the Ti-Co-Ni-Al compound Ti4CoNiAl5 (space group No. 6) was studied in MACE-MPA-0 (machine-learned potential), where its G_Hill equals 52.27 GPa, its isotropic Young's modulus in the Voigt–Reuss–Hill (VRH) scheme equals 136.8 GPa, its max. Γ phonon freq. (computed cell) equals 367.5 cm^-1, its Ti4Co2Al5–Ti4Ni2Al5 mixing energy (P2/m endmembers as reference) equals -0.911 meV atom⁻¹, its ν (Hill average) equals 0.308 and its polycrystalline longitudinal elastic wave velocity v_l equals 6.526 km/s.

Within r2SCAN, the (100) surface of V-Ir-Ni compound VIr8Ni2 (space group No. 12) (t_film = 19.5 Å) is found to have a density of electronic states g(E) within roughly 0.2 eV on either side of the Fermi level of 0.980 states/eV per atom.

Within r2SCAN, the (11-20) surface of NaZrS2 (sodium zirconium sulfide) (space group No. 166) (t_film = 7.2 Å) is found to have a work function Φ of 3.51 eV.

Within r2SCAN, a neutral Nb interstitial in Rb3NbSe3Te (space group R3m) (32-atom cell, from the pure elements) is found to have an E_form of 2.34 eV.

Within r2SCAN, a substitutional Lu impurity at the La site in La-Y-Ir-Zn compound LaYIrZn (space group No. 216) (substituted fraction x = 1/8) is found to have a substitution energy E_sub of -0.55 eV.

The (010) surface of IrPTe (space group No. 31) (t_film = 14.7 Å) was studied in LDA, where its work function Φ equals 4.78 eV.

A substitutional Sb impurity at the Os site in Cs2K2OsO4 (cesium potassium osmium oxide) (space group No. 12) (substituted fraction x = 1/4) was studied in r2SCAN+D3(BJ)-ATM, where its substitution energy E_sub equals 0.81 eV.

Within WC, the Mn-Fe-Au-Zn compound MnFeAu8Zn6 (space group No. 139) (remark: doubtful: it includes the strain energy of another functional's geometry) is found to have a formation energy per atom of -0.17 eV/atom.

Within optB86b-vdW, a substitutional As impurity at the Te site in Pd2MnTe4 (palladium manganese telluride) (space group No. 141) (substituted fraction x = 1/16) (remark: doubtful: it includes the strain energy of another functional's geometry) is found to have a substitution energy E_sub of 0.38 eV.

A substitutional Ag impurity at the Pt site in Y-Pt-Sn compound Y2Pt2Sn (space group No. 127) (substituted fraction x = 1/12) was studied in BEEF-vdW, where its density of electronic states g(E) within roughly 0.4 eV on either side of the Fermi level equals 0.511 states/eV per atom.

Within SCAN+rVV10, the (101) surface of Ti2Ge (titanium germanide) (space group No. 140) (t_film = 7.8 Å) (remark: doubtful: it includes the strain energy of another functional's geometry) is found to have a γ_surf of 2.23 J/m^2.

Within PBEsol, PdIn2 (space group Fddd) is found to have a density of electronic states g(E) within roughly 0.4 eV on either side of the Fermi level of 0.354 states/eV per atom, a G_Hill of 37.63 GPa, an isotropic Young's modulus in the Voigt–Reuss–Hill (VRH) scheme of 99.92 GPa, a ν (Hill average) of 0.328, a polycrystalline longitudinal elastic wave velocity v_l of 3.975 km/s and a transverse sound velocity v_t of the polycrystalline aggregate of 2.012 km/s.

Within r2SCAN, the (010) surface of BaAsF (space group No. 12) (t_film = 8.9 Å) is found to have a γ_surf of 0.33 J/m^2.

Within vdW-DF-C09, KOsF6 (potassium osmium fluoride) (space group No. 148) is found to have a magnetic moment per atom of 0.38 Bohr magnetons per atom.

Within PBEsol+DMFT, Mo substituting for V in A15 V3Ge (space group Pm-3n) (16.7% Mo) is found to have a largest screened d-shell local moment in the paramagnetic phase of 0.255 μB and a max. instantaneous d moment of 1.877 μB.

Within HISS, Si substituting for Sb in PdPtSb2 (space group P-3m1) (1 in 18) is found to have a density of electronic states g(E) within roughly 0.4 eV on either side of the Fermi level of 0.325 states/eV per atom.

Within vdW-DF2, the (110) surface of Sr3Mg2Au3Sn (space group Amm2) (8.2 Å film) (remark: doubtful: it includes the strain energy of another functional's geometry) is found to have a γ_surf of 0.85 J/m^2.

Within r2SCAN, a neutral Te vacancy defect in a sheet of TeAsCl (supercell of 36 atoms) (remark: doubtful) is found to have an EA of 4.90 eV.

A substitutional As impurity at the Sb site (next to 2 Mo, 3 Sb and 1 V) in VMoSb4 (vanadium molybdenum antimonide) (space group No. 8) (substituted fraction x = 1/24) was studied in LDA, where its density of electronic states g(E) within roughly 0.4 eV on either side of the Fermi level equals 0.543 states/eV per atom.

Within LDA, Ta3WS7Se (space group Cm) is found to have a density of electronic states g(E) within roughly 0.4 eV on either side of the Fermi level of 0.515 states/eV per atom.

Within vdW-DF2, a neutral Cd antisite on the Hg site (site 3 of 3) in Cd4Hg3Te7 (cadmium mercury telluride) (space group No. 1) (28-atom host supercell, chemical potentials taken from the elemental phases) is found to have an E_form of -0.99 eV.

Within vdW-DF2, a neutral Zr vacancy defect (next to 3 C and 3 N) in Zr3NbC2N2 (space group No. 166) (supercell of 32 atoms) is found to have a density of electronic states g(E) within roughly 0.4 eV on either side of the Fermi level of 0.287 states/eV per atom.

A substitutional Hg impurity at the Al site in δ-LiAlO2 (substituted fraction x = 1/10) was studied in PBEsol, where its total spin magnetic moment of the cell equals 0.999 μB and its maximum spin magnetic moment on a single atom equals 0.223 μB.

Within r2SCAN, the (11-20) surface of Ac2S2Te (space group No. 164) (t_film = 4.8 Å) is found to have a γ_surf of 0.61 J/m^2.

Within HSE06, a substitutional F impurity at the O site (3-fold site) in SrCu2O3 (strontium copper oxide) (space group No. 65) (substituted fraction x = 1/18) is found to have a density of electronic states g(E) within roughly 0.4 eV on either side of the Fermi level of 0.234 states/eV per atom.

A substitutional Sn impurity at the Ga site in La-Y-Ga compound LaY2Ga6 (space group No. 162) (substituted fraction x = 1/18) was studied in SG4, where its substitution energy E_sub equals 0.13 eV.

Within PBEsol, ordered Bi2Se0.5Te2.5 (space group No. 12) is found to have a V/N of 34.1 Å3/atom.

A neutral Na vacancy defect (site 1 of 2) in Na2ScSbTe4 (space group No. 10) (32-atom host supercell, chemical potentials taken from the elemental phases) was studied in PET-OMAD-S (machine-learned potential), where its E_form equals 1.62 eV.

Within r2SCAN, the Ca-Sc-Al-Zn compound Ca2Sc2AlZn7 (space group No. 4) (middle one of the dopant pairs) is found to have a shortest Al···Al pair distance d_min of 4.641 Å.

The (10-10) surface of NaICl2 (space group No. 194) (t_film = 7.6 Å) was studied in HSE06, where its γ_surf equals 0.06 J/m^2.

Within HSE06, a substitutional O impurity at the Cl site (4-fold site) in Rb2AgBiCl6 (rubidium silver bismuth chloride) (space group No. 87) (substituted fraction x = 1/18) (remark: doubtful: it includes the strain energy of another functional's geometry) is found to have a substitution energy E_sub of 2.10 eV.

Within r2SCAN+SOC, the (110) surface of Mg-Zr-Pd-Ag compound MgZrPdAg (space group No. 216) (t_film = 18.6 Å) is found to have a γ_surf of 1.32 J/m^2.